DFT results

YCrF7 (P21/c)
functional: r²SCAN+U
energy separation between the spin-up and spin-down valence band maxima: 1.25 eV
E_CBM(opposite spin) − E_CBM: 1.51 eV

YCoNi (Imma)
functional: DFT-r2SCAN
net magnetic moment μ: 0.0 μB per atom

K2BaThS4 (P2/m)
functional: r²SCAN+rVV10
E_above_hull: 31 meV/atom
cohesive energy (E_coh): 4.91 eV/atom
density: 3.99 g/cm3
formation energy per atom including spin-orbit coupling: -2.070 eV/atom

C12H8CuN6O7 (C2/c)
functional: r²SCAN+rVV10 shifted to the HSE06 gap
refractive index extrapolated to infinite wavelength: 1.77
high-frequency dielectric constant ε_∞: 3.14
index of refraction n for 589 nm light: 1.81
double refraction at long wavelengths: 0.341
birefringence (λ = 589 nm): 0.373
V_d: 24

LiZr2Cd5 (I4/mmm)
functional: DFT-r2SCAN
unscreened plasma frequency: 4.29 eV
RMS Fermi velocity: 5.31 ×10⁵ m/s
ρλ: 15.8 ×10⁻¹⁶ Ω m²
lowest plasma frequency ω_p: 3.22 eV
maximum plasma frequency: 4.73 eV
ρ × λ (best axis): 13.1 ×10⁻¹⁶ Ω m²

Ni5RuZn4 (P4/mmm)
functional: DFT-r2SCAN
calculated energy band gap: 0.0 eV

Y3Ni2Zn9 (Immm)
functional: DFT-r2SCAN
reflectance at 450 nm: 57 %
reflectance at 550 nm: 56 %
reflectance at 633 nm: 63 %
reflectance at 650 nm: 64 %

HfTaAlC (P-6m2)
functional: DFT-r2SCAN
shear elastic modulus: 125 GPa
elastic modulus (E): 304 GPa
Poisson ratio: 0.21
density: 10.9 g/cm3
B: 177 GPa
universal anisotropy index A^U: 0.07